Calculated properties

## cubic strontium hexafluorozirconate (SrZrF6) (Fm-3m)
r²SCAN results
remark: doubtful
electron effective mass m*: 3.52 mₑ

## monoclinic ZrTi2S3H3Br3 (Cm)
mTASK results
remark: doubtful
electron effective mass m*: 1.76 mₑ

## orthorhombic Rb3K3Hg3TeSe2 (Imm2)
r²SCAN results
remark: doubtful
electron effective mass m*: 0.46 mₑ

## monoclinic ScSbO4 (P21/c)
HSE results
electron effective mass m*: 0.46 mₑ

## cubic Ca6HfS8 (Fm-3m)
r²SCAN results
electron effective mass m*: 0.57 mₑ

## rhombohedral SrCdAsI (R-3m)
rVV10 results
electron effective mass m*: 0.11 mₑ

## tetragonal Al2SSe2 (I41md)
rev-vdW-DF2 results
remark: doubtful: two programs disagree under rev-vdW-DF2
electron effective mass m*: 0.33 mₑ

## SrBeSi2As4 (I-4)
TASK results
electron effective mass m*: 0.17 mₑ